Simulation summary

the reactant complex of the gas-phase protolysis Pt(MeCp)(CH3)2Cl + HCl → Pt(MeCp)(CH3)Cl2 + CH4 (spin singlet) was studied in ωB97X-D3(BJ), where its H-C bond distance (bond that forms during the reaction) equals 3.23 Å and its Mayer bond index of the H-C bond that the reaction creates equals 0.00.